Computed values

Compound & System & Theory & Remark & Result \\
\hline
bare Pt(111) & ordered monolayer of the amine C6H7N (R-NH2 → RNH2*, R = phenyl), 4.28 molecules per nm², 2 per cell & BEEF-vdW on rev-vdW-DF2 geometries & this kind of calculation missed its lab check; such changes were mostly too negative; not every molecule is bonded to the surface & ΔΦ -1.93 eV \\
bare Ni(111) & ordered monolayer of the phosphonic acid C6H7O3P (R-PO(OH)2 → RPO3* + H2, R = phenyl), 3.21 molecules per nm², 1 per cell & BEEF-vdW on rev-vdW-DF2 geometries & this kind of calculation missed its lab check; such changes were mostly too negative & ΔΦ -1.05 eV \\
Si(111) with a full monolayer of atomic H in atop positions & ordered monolayer of the alkene C13H24 (Si-H* + R-CH=CH2 → Si-CH2CH2R*, R = undec-10-enyl), surface density 3.13 molecules per nm², 2 in each cell & BEEF-vdW on rev-vdW-DF2 geometries & this kind of calculation missed its lab check; such changes were mostly too negative & ΔΦ (vacuum level shift, no band bending) -0.49 eV \\
bare Al(111) & ordered monolayer of the thiol C7H8S (R-SH → RS* + ½ H2, R = benzyl), 4.84 molecules per nm², 2 per cell & rev-vdW-DF2 & this kind of calculation missed its lab check; such changes were mostly too negative; a thicker slab binds a little more weakly & ΔΦ -0.76 eV \\
clean Rh(111) & ordered monolayer of the alkyne C20H38 (R-C≡CH → RCC* + ½ H2, R = octadecyl), surface density 4.02 molecules per nm², 1 in each cell & r²SCAN+rVV10 on rev-vdW-DF2 geometries & this kind of calculation missed its lab check; such changes were mostly too negative & ΔΦ -1.45 eV \\
clean Ta(110) & ordered monolayer of the phosphonic acid C11H25O4P (R-PO(OH)2 → RPO3H* + ½ H2, R = 11-hydroxyundecyl), surface density 5.21 molecules per nm², 2 in each cell & r²SCAN+rVV10 on rev-vdW-DF2 geometries & this kind of calculation missed its lab check; such changes were mostly too negative & ΔΦ -2.10 eV \\
unpassivated (010) face of β-Ga$_2$O$_3$ & ordered monolayer of the sulfonic acid C4H10O3S (R-SO3H → RSO3* + H*, R = butyl, H* on a surface anion), surface density 1.46 molecules per nm², 1 in each cell & rev-vdW-DF2 & this kind of calculation missed its lab check; such changes were mostly too negative & ΔΦ (vacuum level shift, no band bending) -0.56 eV \\
bare rutile TiO$_2$(110) & ordered monolayer of the sulfonic acid C10H5F17O3S (R-SO3H → RSO3* + H*, R = 1H,1H,2H,2H-perfluorodecyl, H* on a surface anion), surface density 3.49 molecules per nm², 2 in each cell & optB88-vdW on rev-vdW-DF2 geometries & this kind of calculation missed its lab check; sensitive to the slab's thickness; such changes were mostly too negative & ΔΦ (vacuum level shift, no band bending) 1.12 eV \\
bare CoSi2(111), ending in a Si-Co-Si trilayer & ordered monolayer of the amine C10H6F17N (R-NH2 → RNH2*, R = 1H,1H,2H,2H-perfluorodecyl), surface density 3.28 molecules per nm², 2 in each cell & r²SCAN+rVV10 on rev-vdW-DF2 geometries & this kind of calculation missed its lab check; such changes were mostly too negative & ΔΦ -1.99 eV \\
clean Ti(0001) & ordered monolayer of the phosphonic acid C12H27O3P (R-PO(OH)2 → RPO3H* + ½ H2, R = dodecyl), surface density 4.49 molecules per nm², 1 in each cell & r²SCAN+rVV10 on rev-vdW-DF2 geometries & this kind of calculation missed its lab check; r2SCAN+rVV10's magnetism here may be an artefact; such changes were mostly too negative; without spin, though the layer may be magnetic & ΔΦ -2.40 eV \\
clean wurtzite ZnO(10-10) & ordered monolayer of the phosphonic acid C12H11O3P (R-PO(OH)2 → RPO3H* + H*, R = biphenyl-4-yl, H* on a surface anion), surface density 2.98 molecules per nm², 1 in each cell & r²SCAN+rVV10 on rev-vdW-DF2 geometries & this kind of calculation missed its lab check; such changes were mostly too negative & ΔΦ (vacuum level shift, no band bending) -0.47 eV \\
OH-saturated 4H-SiC(0001), each outermost Si carrying one OH & ordered monolayer of the silanetriol C6H3F5O3Si (O-H* + R-Si(OH)3 → O-Si(OH)2R* + H2O, R = pentafluorophenyl), surface density 3.05 molecules per nm², 1 in each cell & r²SCAN+rVV10 on rev-vdW-DF2 geometries & this kind of calculation missed its lab check; on the hexagonally stacked one of this polytype's two terraces; such changes were mostly too negative; the silanes aren't cross-linked; the uncoated slab has two close forms, which differ in work function & ΔΦ (vacuum level shift, no band bending) 0.82 eV \\
clean RuAl(110) & ordered monolayer of the carboxylic acid C11H5F17O2 (R-COOH → RCOO* + ½ H2, R = 1H,1H,2H,2H-perfluorodecyl), surface density 2.28 molecules per nm², 2 in each cell & r²SCAN+rVV10 on rev-vdW-DF2 geometries & this kind of calculation missed its lab check; r2SCAN+rVV10's magnetism here may be an artefact; such changes were mostly too negative & ΔΦ -0.50 eV \\
bare (001) surface of the monoclinic polymorph of HfO$_2$ & ordered monolayer of the carboxylic acid C13H10O2 (R-COOH → RCOO* + H*, R = biphenyl-4-yl, H* on a surface anion), surface density 2.53 molecules per nm², 2 in each cell & rev-vdW-DF2 & this kind of calculation missed its lab check; such changes were mostly too negative; the surface may rebuild to a lower form; includes a rearrangement of the surface & ΔΦ (vacuum level shift, no band bending) -1.87 eV \\
bare (001) face of tetragonal W$_2$N adopting the β-Mo$_2$N structure & ordered monolayer of the amine C12H27N (R-NH2 → RNH2*, R = dodecyl), surface density 5.46 molecules per nm², 1 in each cell & optB88-vdW on rev-vdW-DF2 geometries & this kind of calculation missed its lab check; such changes were mostly too negative; noisy by about 0.05 eV; its size may be too small, as electrons can leak through the layer & ΔΦ -2.57 eV \\
clean Ag(111) & ordered monolayer of the amine C8H19N (R-NH2 → RNH2*, R = octyl), surface density 4.63 molecules per nm², 1 in each cell & rev-vdW-DF2 & this kind of calculation missed its lab check; such changes were mostly too negative & ΔΦ -2.45 eV \\
clean Au(111) & ordered monolayer of the amine C18H39N (R-NH2 → RNH2*, R = octadecyl), surface density 5.49 molecules per nm², 2 in each cell & BEEF-vdW on rev-vdW-DF2 geometries & this kind of calculation missed its lab check; such changes were mostly too negative; without the herringbone reconstruction; not every molecule is bonded to the surface & ΔΦ -2.06 eV \\
clean Cu(100) & ordered monolayer of the alcohol C8H18O (R-OH → RO* + ½ H2, R = octyl), surface density 3.94 molecules per nm², 1 in each cell & optB88-vdW on rev-vdW-DF2 geometries & this kind of calculation missed its lab check; such changes were mostly too negative; noisy by about 0.05 eV & ΔΦ -1.47 eV \\
clean Re(0001) & ordered monolayer of the thiol C12H26S (R-SH → RS* + ½ H2, R = dodecyl), surface density 5.08 molecules per nm², 1 in each cell & rev-vdW-DF2 & this kind of calculation missed its lab check; such changes were mostly too negative & ΔΦ -1.79 eV \\
bare tetragonal SrTiO3(001), SrO-ended & ordered monolayer of the sulfonic acid C6H6O3S (R-SO3H → RSO3* + H*, R = phenyl, H* on a surface anion), surface density 2.2 molecules per nm², 2 in each cell & optB88-vdW on rev-vdW-DF2 geometries & this kind of calculation missed its lab check; such changes were mostly too negative & ΔΦ (vacuum level shift, no band bending) 1.52 eV \\
Ge(111) with a full monolayer of atomic H in atop positions & ordered monolayer of the alkyne C10H18 (Ge-H* + R-C≡CH → Ge-CH=CHR*, R = octyl), surface density 4.81 molecules per nm², 2 in each cell & BEEF-vdW on rev-vdW-DF2 geometries & this kind of calculation missed its lab check; such changes were mostly too negative & ΔΦ (vacuum level shift, no band bending) -1.07 eV \\
bare θ-TaN(0001), ending in Ta & ordered monolayer of the phosphonic acid C4H11O3P (R-PO(OH)2 → RPO3H* + ½ H2, R = butyl), surface density 4.48 molecules per nm², 1 in each cell & optB88-vdW on rev-vdW-DF2 geometries & this kind of calculation missed its lab check; such changes were mostly too negative; noisy by about 0.05 eV; its size may be too small, as electrons may leak into the layer & ΔΦ -3.50 eV \\
clean AlN(10-10) & ordered monolayer of the sulfonic acid C4H10O3S (R-SO3H → RSO3* + H*, R = butyl, H* on a surface anion), surface density 4.32 molecules per nm², 2 in each cell & BEEF-vdW on rev-vdW-DF2 geometries & this kind of calculation missed its lab check; such changes were mostly too negative & ΔΦ (vacuum level shift, no band bending) -0.11 eV \\
bare rutile SnO$_2$(110) & ordered monolayer of the carboxylic acid C12H22O2 (R-COOH → RCOO* + H*, R = undec-10-enyl, H* on a surface anion), surface density 4.66 molecules per nm², 2 in each cell & optB88-vdW on rev-vdW-DF2 geometries & this kind of calculation missed its lab check; sensitive to the slab's thickness; such changes were mostly too negative; not every molecule is bonded to the surface; protons moved, so the layer isn't quite the equation's product & ΔΦ (vacuum level shift, no band bending) -1.78 eV \\